Calculated properties

Ni atom dissolved interstitially in amorphous As$_2$Se$_3$, q = -1, E$_F$ = E$_g$/2 above the VBM, average of the lowest-energy sites of all cells / DD-PBE0 on r2SCAN geometries (remark: not checked against measurements; a learned potential made the glass; the guest binds to a flaw of the glass in some cells) / solution energy (against a free Ni atom): -3.94 eV